When amorphous Si76B24 oxynitride with 18% N is calculated with r2SCAN meta-GGA (remark: a learned potential made the glass), the ε(0) is 4.15.

We ran r2SCAN meta-GGA on amorphous Sb32Ge6Se50Te12 (remark: a learned potential made the glass) and found that its ε(0) is 27.5.

When melt-quenched amorphous 54ZnO·21GeO2·20WO3·5SnO2 is calculated with r2SCAN meta-GGA (remark: a learned potential made the glass), the ε(0) is 11.7.

When melt-quenched amorphous Si0.64Al0.36O1.463N0.238 is calculated with r2SCAN meta-GGA (remark: a learned potential made the glass), the ε(0) is 5.77.

We ran r2SCAN meta-GGA on melt-quenched amorphous Si7Sb32Te61 (remark: a learned potential made the glass) and found that its ε(0) is 34.4.

We ran r2SCAN meta-GGA on melt-quenched amorphous Si0.5Al0.25Y0.25O1.384N0.244 (remark: a learned potential made the glass) and found that its ε(0) is 8.75.

When melt-quenched amorphous 33.3B2O3·66.7SiO2 is calculated with r2SCAN meta-GGA (remark: a learned potential made the glass), the ε(0) is 3.71.

When melt-quenched amorphous 78HfO2·22Lu2O3 is calculated with r2SCAN meta-GGA (remark: a learned potential made the glass), the ε(0) is 18.2.

We ran r2SCAN meta-GGA on melt-quenched amorphous Si0.5Al0.35Ca0.15O1.177N0.332 (remark: a learned potential made the glass) and found that its ε(0) is 7.75.

We ran r2SCAN meta-GGA on melt-quenched amorphous (HfO2)0.66(TiO2)0.19(ZrO2)0.15 (remark: a learned potential made the glass) and found that its ε(0) is 23.1.

We ran r2SCAN meta-GGA on melt-quenched amorphous Si20C30O10H40 (ρ = 2.384 g/cm³) (remark: a learned potential made the glass) and found that its ε(0) is 6.50.

When melt-quenched amorphous Si0.62La0.38O1.316N0.329 is calculated with r2SCAN meta-GGA (remark: a learned potential made the glass), the ε(0) is 13.7.

We ran r2SCAN meta-GGA on melt-quenched amorphous B50N50 (ρ = 2.152 g/cm³) (remark: a learned potential made the glass) and found that its ε(0) is 5.76.

When melt-quenched amorphous 90.7HfO2·9.3Lu2O3 is calculated with r2SCAN meta-GGA (remark: a learned potential made the glass), the ε(0) is 17.5.

We ran r2SCAN meta-GGA on melt-quenched amorphous 70.8TiO2·15.4HfO2·2.6La2O3·11.3TeO2 (remark: a learned potential made the glass) and found that its ε(0) is 27.5.

We ran r2SCAN meta-GGA on melt-quenched amorphous Ge10Sb30Te24Se36 (remark: a learned potential made the glass) and found that its ε(0) is 31.2.